First-principles data

r2SCAN+U predicts that ZnNiPtO4 (zinc nickel platinum oxide) in Imma (temp. 300 K) has a lattice thermal conductivity within one 100 nm grain (a) of 10 W/(m K), a lattice thermal conductivity within one 100 nm grain (b) of 18 W/(m K) and a lattice thermal conductivity within one 100 nm grain (c) of 9.9 W/(m K).
r2SCAN gives SrBOF3 in P21/c (at 600 K) a lattice thermal conductivity within one 100 nm grain (a) of 1.1 W/(m K), a lattice thermal conductivity within one 100 nm grain (b) of 0.86 W/(m K) and a lattice thermal conductivity within one 100 nm grain (c) of 2.4 W/(m K).
r2SCAN+rVV10 gives Sr6TeSe5 in C2/m (at 600 K) a lattice thermal conductivity within one 100 nm grain (a) of 2.8 W/(m K), a lattice thermal conductivity within one 100 nm grain (b) of 2.5 W/(m K) and a lattice thermal conductivity within one 100 nm grain (c) of 2.8 W/(m K).
r2SCAN gives the Rh-Sn compound RhSn2 in I4/mcm (temp. 600 K) (remark: metallic, and in good metals electrons carry most of the heat; by r2SCAN, their part is 39 W/(m K) at 300 K; the lattice part leaves out scattering by electrons, so may be too high) a lattice thermal conductivity within one 100 nm grain (a) of 1.0 W/(m K), a lattice thermal conductivity within one 100 nm grain (b) of 1.0 W/(m K) and a lattice thermal conductivity within one 100 nm grain (c) of 1.1 W/(m K).
r2SCAN predicts that Zn2GeSiAs4 in I-4 (at 300 K) has a lattice thermal conductivity within one 100 nm grain (a) of 7.7 W/(m K), a lattice thermal conductivity within one 100 nm grain (b) of 7.7 W/(m K) and a lattice thermal conductivity within one 100 nm grain (c) of 6.3 W/(m K).
r2SCAN gives CaAlH5 (calcium aluminum hydride) in P2_1/c (temp. 300 K) a lattice thermal conductivity within one 100 nm grain (a) of 3.8 W/(m K), a lattice thermal conductivity within one 100 nm grain (b) of 3.7 W/(m K) and a lattice thermal conductivity within one 100 nm grain (c) of 4.5 W/(m K).
r2SCAN gives K2PbO3 (potassium lead oxide) in Cmc2_1 (temp. 300 K) a lattice thermal conductivity within one 100 nm grain (a) of 1.1 W/(m K), a lattice thermal conductivity within one 100 nm grain (b) of 1.0 W/(m K) and a lattice thermal conductivity within one 100 nm grain (c) of 2.2 W/(m K).
r2SCAN+rVV10 gives MgMnSe2 in P-4m2 (at 300 K) a lattice thermal conductivity within one 100 nm grain (a) of 6.2 W/(m K), a lattice thermal conductivity within one 100 nm grain (b) of 6.2 W/(m K) and a lattice thermal conductivity within one 100 nm grain (c) of 5.6 W/(m K).